First-principles data

According to r2SCAN+rVV10, the reaction 1/2 F2(g) → F(surface) on F adsorbed on clean Si(100)-p(2×2) with tilted dimers, 8.5 atoms/nm² (1.18 nm² surface cell) (remark: this method missed its lab check on metals; a rebuilt layer, which a real surface needn't reach) has an average reaction energy from zero to this coverage of -4.75 eV and a mean energy change of the reaction on going from 6.8 nm⁻² to this coverage of -4.27 eV. At the r2SCAN + one-dimensional multiphonon theory with HSE06 coupling level, Ag(i) in β-Si3N4 in P63/m, hexagonal (M_tot = 0 μ_B at q = +1, M_tot = 1 μ_B at q = 0) (remark: from an extrapolated curve; other routes probably dominate; such values missed their lab check badly, and real capture can be far faster) shows a σ_n(T = 300 K) for direct multiphonon capture of an electron at a defect of charge +1 of 4.8e-15 cm². At the a mean-field microkinetic model on optB88-vdW//rev-vdW-DF2 (worse than guessing on published processes) level, thermal TiSi2 ALD with TiBr4 as the precursor followed by SiCl4 and then H2 as co-reactants on the Si-terminated (111) face of C54 TiSi2 (doses: 10 Pa for 2 s then 100 Pa for 10 s then 100 Pa for 10 s, with 5 s purges) (remark: this model missed its lab check; saturation is unsure, as dense layers rebuild the surface; etching; that may be false, as this functional puts deposition too far uphill) shows a net Si GPC at 400 °C of -0.46 atoms/nm² and a net Ti GPC at 400 °C of -0.23 atoms/nm². At the RPBE//r2SCAN+rVV10 level, the removal of one surface atom as TiCl4(g) on initially bare rutile TiO2(110) surface at HCl coverage of 7.8 nm⁻² (1.15 nm² surface cell) (remark: not checked against measurements; a rebuilt layer, which a real surface needn't reach; an upper bound; sensitive to the slab's thickness) shows a lowest-energy removal cost among the sites examined, any ligands taken off the surface of -1.68 eV. At the r2SCAN-D4//ωB97X-D3(BJ) level, the gas-phase ion-pair formation e⁻ + HfCpF2 → HfCpF⁺ + F⁻ + e⁻ (remark: not checked against measurements) shows a reaction threshold energy from thermochemistry at 0 K of 10.02 eV. According to ωB97M-V//ωB97X-D3(BJ), the gas-phase reaction Si(CH3)2(N(CH3)2)2 + Si(OCH3)(OSiH3)3 → Si(CH3)2(N(CH3)2)(OSi(OSiH3)3) + N(CH3)3 (second reactant: a molecular model of a methoxy group; surface modeled: silica) has an Eckart tunneling correction factor for the highest transition state at 100 °C of 1.3, an Eckart tunneling correction factor for the highest transition state at 200 °C of 1.2, an Eckart tunneling correction factor for the highest transition state at 300 °C of 1.1 and an Eckart tunneling correction factor for the highest transition state at 400 °C of 1.1. At the r2SCAN + a Boltzmann size-effect model level, MoPt in Pmma ((011) top surface, current in that plane and perpendicular to [100], single crystal with fully diffuse surfaces) (remark: not checked against measurements; its bulk resistivity comes from a calculation that missed its lab check) shows a resistivity of a 5 nm wide square wire at 295 K of 66.0 μΩ cm, a resistivity of a 10 nm wide square wire at 295 K of 46.9 μΩ cm and a resistivity of a 20 nm wide square wire at 295 K of 37.2 μΩ cm. At the transition-state theory on ωB97M-V//r2SCAN+rVV10 level, the reaction OH* + HexSH → C6H13S* + H2O (HexSH = hexanethiol) on methylated amorphous SiO2 as a model for SiOCH, with 2.8 Si–CH3 nm⁻² and 1.4 OH nm⁻² (1.45 nm² surface unit cell, gas-phase pressure of 10 Pa) (remark: r2SCAN+rVV10 missed its lab check on sticking probabilities; one patch of a glass that a learned potential made; the slab may have a lower form) shows an Arrhenius parameter E_a for the rate constant from the adsorbed state at 250 °C of 1.81 eV, a log10 of the forward rate constant from the adsorbed state (s⁻¹) at 250 °C of -5.6, a log10(k_rev/s⁻¹) at 250 °C of 1.9 and a log10 of the reaction probability at 250 °C of -15.5. At the r2SCAN level, a Ga atom (neighbours O at 1.86, 1.89, 1.89, 1.97 and 2.04 Å; nearest metal Ga at 2.93 Å; 2.09 Å from the defect) at an O vacancy (charge +2; the missing O was bonded to 3 Ga; nearest metals Ga at 2.1 Å, Ga at 2.1 Å, Ga at 2.3 Å, Ga at 2.7 Å and Ga at 3.1 Å) in Ga2O3 (amorphous) (remark: such values missed their lab check; a learned potential made the glass) shows a C_Q(⁷¹Ga) of -14.1 MHz and a η (EFG) of 0.75. According to PBEsol on r2SCAN geometries, amorphous Cu50Zr50 with one Cu atom replaced by Al (arithmetic mean over sites) (remark: not checked against measurements; a learned potential made the glass) has a substitution energy relative to bulk Al and bulk Cu of -0.36 eV. According to ωB97X-D3(BJ), gaseous MoCpCl⁺ (quartet, cation of: chloro(cyclopentadienyl)molybdenum) has a stockholder (Hirshfeld) charge on Mo of 0.76 e, a cyclopentadienyl Hirshfeld charge q(Cp) of 0.36 e, a stockholder (Hirshfeld) charge on Cl of -0.12 e, a Hirshfeld spin on Mo of 2.73, a Hirshfeld spin population on the Cp ligand of 0.21 and a Hirshfeld spin on Cl of 0.05. At the r2SCAN level, an O atom (bonded to 1 In, 1 Ga and 1 Zn; 3.08 Å from the defect) at an O vacancy holding one H (charge +1; as H on metal; the missing O was bonded to 2 In and 1 Ga; nearest metals Ga at 1.9 Å, In at 2.3 Å, In at 2.6 Å, Zn at 2.8 Å and In at 3.1 Å) in a-InGaZnO4 model prepared by cooling at 270 K/ps (remark: such values missed their lab check; a learned potential made the glass) shows a C_Q (e²qQ/h) of ¹⁷O of 4.95 MHz and a η (EFG) of 0.35.